Computed values

Crystal & Symmetry & System & Theory & Remark & ⁹¹Zr anisotropic hyperfine coupling constant b (A∥ = a + 2b) [MHz] \\
\hline
monoclinic ZrO2 & P21/c & Ga on Zr's site next to Ge on Zr's site, charge 0, spin 1/2, about C1 symmetry, nucleus: Zr with 7 O at 2.02 to 2.37 Å, 2.37 Å from the atom with the most spin & HSE06 & a lower, rearranged state exists; the isotropic part lacks core polarization & -2.25 \\